Simulation summary

At the r²SCAN+U level, Ba2FeTaO6 [P4/mmm] shows a volume of 13.9 Å³ per atom.
At the r²SCANh level, Li4TiSe4 [I-42m, tetragonal] shows a computed band gap of 2.96 eV.
At the HSE06 hybrid DFT level, GaHfS3 [P-3m1, trigonal] shows a computed least direct gap of 2.26 eV.
At the r²SCAN+D4 level, YOBr (yttrium oxybromide) [P4/nmm, tetragonal] shows a formation energy of -3.26 eV per atom.